- CoNbRu, (11-20)-cut slab, about 8 Å thick, with Al for the outermost Co: optPBE-vdW density of states within about 0.2 eV of the Fermi energy 0.732 states/eV per atom
- (100)-oriented GaMgPd2Sr surface (No. 119), 8.4 Å film: r²SCAN+SOC (remark: doubtful) density of states within about 0.2 eV of the Fermi energy 0.497 states/eV per atom
- Au4Cu5Ni (No. 123): AM05 density of states within about 0.2 eV of the Fermi energy 0.363 states/eV per atom
- (001)-oriented As2NbRh surface (No. 62), 12.7 Å film: HSE06 density of states within about 0.2 eV of the Fermi energy 0.368 states/eV per atom
- (101)-oriented AgFeZr4 surface (No. 124), 8.4 Å film: r2SCAN density of states within about 0.2 eV of the Fermi energy 1.028 states/eV per atom
- (110)-oriented MoNiTi2 surface (No. 123), 4.4 Å film: HSE06 density of states within about 0.2 eV of the Fermi energy 0.707 states/eV per atom
- (110)-oriented AgAuCu2 surface (No. 47), 6.6 Å film: r²SCAN+SOC density of states within about 0.2 eV of the Fermi energy 0.292 states/eV per atom
- Pd2AgSb, (110) film, about 9 Å thick (on the ordered crystal's own axes): mBEEF (remark: doubtful) density of states within about 0.2 eV of the Fermi energy 0.470 states/eV per atom
- (100)-oriented SiV7 surface (No. 139), 6.3 Å film: r2SCAN density of states within about 0.2 eV of the Fermi energy 1.484 states/eV per atom
- CsPrS2 (No. 166): HSE06 density of states within about 0.2 eV of the Fermi energy 0.659 states/eV per atom, electron spin polarization in an energy window around EF 100 %, largest local spin magnetic moment μ_spin 2.031 Bohr magnetons
- magnesium diboride, (10-11)-cut slab, about 11 Å thick, with Au for the outermost Mg: MS1 density of states within about 0.2 eV of the Fermi energy 0.142 states/eV per atom
- (101)-oriented Au4Ti surface (No. 87), 6.7 Å film: HSE06 density of states within about 0.2 eV of the Fermi energy 0.501 states/eV per atom
- (11-20)-oriented CuNi2Ru surface (No. 160), 3.8 Å film: HSE06 (remark: doubtful) density of states within about 0.2 eV of the Fermi energy 0.263 states/eV per atom
- (100)-oriented AgBaGe2Mg surface (No. 119), 9.0 Å film: HISS+SOC density of states within about 0.2 eV of the Fermi energy 0.342 states/eV per atom
- (110)-oriented Ge4HfTi surface (No. 12), 8.9 Å film: PBEsol density of states within about 0.2 eV of the Fermi energy 0.604 states/eV per atom
- NiGe4 (P4/nbm): LDA (remark: doubtful) density of states within about 0.2 eV of the Fermi energy 0.358 states/eV per atom
- Ta2Ni3Zn (P63/mmc), (10-10) surface, 4.2 Å film: HSEsol density of states within about 0.2 eV of the Fermi energy 0.553 states/eV per atom
- BaAg2InSn (Imm2): SG4 density of states within about 0.2 eV of the Fermi energy 0.444 states/eV per atom
- (110)-oriented Mo2RuV3 surface (No. 123), 4.3 Å film: PBEsol (remark: doubtful) density of states within about 0.2 eV of the Fermi energy 1.373 states/eV per atom
- (110)-oriented Cr2TaW surface (No. 225), 6.4 Å film: r²SCAN+rVV10 density of states within about 0.2 eV of the Fermi energy 1.247 states/eV per atom
- (10-10)-oriented AuIr2La3Mg3 surface (No. 189), 6.5 Å film: HISS density of states within about 0.2 eV of the Fermi energy 0.559 states/eV per atom
- Fe2PtNi (I-4m2), (100) surface, 7.3 Å film: r2SCAN density of states within about 0.2 eV of the Fermi energy 0.687 states/eV per atom, electron spin polarization in an energy window around EF -60.66 %, largest local spin magnetic moment μ_spin 3.217 Bohr magnetons
- (100)-oriented Al3Ta2 surface (No. 43), 9.1 Å film: LDA density of states within about 0.2 eV of the Fermi energy 0.420 states/eV per atom
- (001)-oriented NbNi2Rh surface (No. 59), 13.8 Å film: LDA density of states within about 0.2 eV of the Fermi energy 0.695 states/eV per atom